Calculated properties

When the (103) surface of Ni3CuAl4 in P4/mmm (no spin) is calculated with r²SCAN, the WF is 4.64 eV. We ran r²SCAN on the (2 0 3) surface of Fe$_{2}$Ni in Pnma, orthorhombic and found that its WF is 4.52 eV. We ran r²SCAN on the (1 2 0) surface of WReCo$_{2}$B$_{2}$ in Pmn2$_{1}$, orthorhombic (no spin) and found that its WF is 5.11 eV. When the (311) surface of MoMn in Fd-3m is calculated with GGA-PBEsol, the WF is 4.24 eV. When the (1 0 $\bar{1}$) surface of Ti$_{2}$MnNiSi$_{2}$ in P2$_{1}$/m, monoclinic is calculated with r²SCAN+rVV10, the WF is 4.12 eV. When the (112) surface of TaMn in P4/nmm is calculated with r²SCAN, the WF is 3.85 eV. We ran r²SCAN on the (1 0 1) surface of MnFe$_{2}$B$_{2}$ in Cmmm, orthorhombic and found that its WF is 4.71 eV. We ran GGA-PBEsol on the (11-20) surface of TiMnRu2Si2 in P-3m1 (no spin) and found that its WF is 4.71 eV. When the (2 1 1) surface of LaMn$_{2}$B$_{6}$ in Immm, orthorhombic is calculated with r²SCAN, the WF is 3.76 eV. We ran r²SCAN on the (11-20) surface of Ti4CrMnInAl in R3m and found that its WF is 4.33 eV. We ran GGA-PBEsol on the (21$\bar{3}$0) surface of V$_{6}$Sn$_{2}$C in P$\bar{3}$m1, trigonal and found that its WF is 4.21 eV. When the (0001) surface of FeIr3 in P63/mmc is calculated with r²SCAN, the WF is 5.23 eV. We ran r²SCAN on the (1 0 0) surface of rock-salt LaAs and found that its WF is 3.79 eV. When the (10$\bar{1}$0) surface of HfNbMn$_{3}$Ga in P6$_{3}$mc, hexagonal is calculated with r²SCAN, the WF is 4.06 eV. When the (112) surface of Mn4Pd3Zn in Pmmm is calculated with r²SCAN, the WF is 4.47 eV. When the (010) surface of ScNi4P2 in Cmmm (no spin) is calculated with r²SCAN, the WF is 3.13 eV. When the (01$\bar{1}$3) surface of BaSnGe in P$\bar{3}$m1, trigonal is calculated with r²SCAN, the WF is 3.10 eV. We ran r²SCAN on the (1 1 2) surface of Mn$_{4}$Pt$_{2}$Cu$_{2}$N in P4/mmm, tetragonal and found that its WF is 4.79 eV. When the (3 3 1) surface of NiS in Fm$\bar{3}$m, cubic is calculated with r²SCAN, the WF is 5.54 eV. We ran r²SCAN+rVV10 on the (1 0 0) surface of CuS$_{2}$ in C2/m, monoclinic and found that its WF is 5.31 eV. We ran r²SCAN on the (0 0 1) surface of Sn$_{4}$Ge in Imma, orthorhombic and found that its WF is 4.28 eV. When the (1 1 2) surface of MnAl$_{3}$ in I4/mmm, tetragonal is calculated with r²SCAN, the WF is 4.25 eV. When the (1 1 0) surface of Mn$_{4}$CoGa in P4$_{2}$/mmc, tetragonal is calculated with r²SCAN, the WF is 4.51 eV. We ran r²SCAN on the (3 3 1) surface of Heusler Ni$_{2}$VGa (no spin) and found that its WF is 4.82 eV. We ran r²SCAN on the (310) surface of Lu4TiN5 in I4/m and found that its WF is 2.21 eV. We ran r²SCAN on the (2 0 1) surface of HfMnSi in Pnma, orthorhombic and found that its WF is 3.94 eV. When the (1 1 0) surface of TiW$_{4}$Si$_{3}$ in I4/mcm, tetragonal is calculated with r²SCAN, the WF is 4.85 eV. When the (2 2 1) surface of Mn$_{3}$AlB in Pm$\bar{3}$m, cubic is calculated with r²SCAN, the WF is 4.34 eV. When the (01-15) surface of Y2Fe3Ru in R-3m is calculated with GGA-PBEsol, the WF is 3.54 eV. When the (1 0 0) surface of NbMoFeRu$_{3}$ZnSn in P4/nmm, tetragonal is calculated with GGA-PBEsol, the WF is 4.58 eV. When the (2 1 2) surface of Nb$_{12}$MoSn$_{3}$ in Pmmm, orthorhombic is calculated with r²SCAN, the WF is 3.96 eV. When the (111) surface of Ni9Ge in P4/m is calculated with r²SCAN, the WF is 4.45 eV.